Calculated properties

[r2SCAN] AlPtCoZr (F-43m): ρ_calc = 9.876 g/cm^3, mean distance to the closest neighbouring atom = 2.729 Å, lattice parameter a = 6.302 Å, average Zr-site bond length (8 nearest neighbors) = 2.729 Å
[PBEsol] SnIn3Sc3Se8 (R-3m): ρ_calc = 5.335 g/cm^3, mean distance to the closest neighbouring atom = 2.777 Å, lattice parameter a = 7.780 Å, lattice constant c = 21.91 Å, average Sn-site bond length (6 nearest neighbors) = 2.761 Å
[PBEsol] Fe3Cr (P4/mmm): ρ_calc = 8.336 g/cm^3, mean distance to the closest neighbouring atom = 2.421 Å, lattice parameter a = 2.789 Å, lattice constant c = 5.623 Å, d_min(Fe–any atom) = 2.420 Å
[r2SCAN] AuW2Se4 (Fd-3m): ρ_calc = 9.625 g/cm^3, mean distance to the closest neighbouring atom = 2.509 Å, average W-site bond length (6 nearest neighbors) = 2.571 Å
[r2SCAN] RhThP (F-43m): ρ_calc = 9.263 g/cm^3, mean distance to the closest neighbouring atom = 2.772 Å, lattice parameter a = 6.402 Å, average P-site bond length (4 nearest neighbors) = 2.772 Å
[HSE06] YTeF (P63/mmc): ρ_calc = 5.325 g/cm^3, mean distance to the closest neighbouring atom = 2.708 Å, lattice parameter a = 4.157 Å, lattice constant c = 19.63 Å, average Te-site bond length (4 nearest neighbors) = 3.032 Å
[r2SCAN] CuTiB (R-3m): ρ_calc = 5.832 g/cm^3, mean distance to the closest neighbouring atom = 2.179 Å, lattice parameter a = 2.982 Å, lattice constant c = 27.12 Å, d_min(Cu–any atom) = 2.489 Å
[r2SCAN] Ga3Rh2Fe (P4/mmm): ρ_calc = 10.13 g/cm^3, mean distance to the closest neighbouring atom = 2.528 Å, lattice parameter a = 2.955 Å, lattice constant c = 8.832 Å, mean distance between the Ga site and its first-shell neighbors = 2.681 Å
[HSE06] YbRbSe2 (P63/mmc): ρ_calc = 5.850 g/cm^3, mean distance to the closest neighbouring atom = 2.985 Å, lattice parameter a = 4.145 Å, lattice constant c = 15.89 Å, average Rb-site bond length (6 nearest neighbors) = 3.422 Å
[r2SCAN] AgMg3Ca4Sr4 (P1), at 4 GPa (remark: doubtful: the cells may differ in a second way, such as a distortion that only some of them made, so their differences needn't come from the stated change): ρ_calc = 2.919 g/cm^3, mean distance to the closest neighbouring atom = 3.156 Å, minimum first-shell coordination distance d_min of Mg = 2.856 Å, longest Mg–neighbour distance in the first coordination sphere = 3.678 Å, volume strain εV = -17.80 %
[PBEsol] Pt7Co (Fm-3m), +1% biaxial strain in the (001) plane: ρ_calc = 20.12 g/cm^3, mean distance to the closest neighbouring atom = 2.739 Å, minimum first-shell coordination distance d_min of Pt = 2.739 Å, longest Pt–neighbour distance in the first coordination sphere = 2.770 Å, lattice strain perpendicular to the (001) planes = -1.220 %
[PBEsol] AlAu2Y (Fm-3m): ρ_calc = 11.05 g/cm^3, mean distance to the closest neighbouring atom = 2.919 Å, lattice parameter a = 6.741 Å, average Y-site bond length (8 nearest neighbors) = 2.919 Å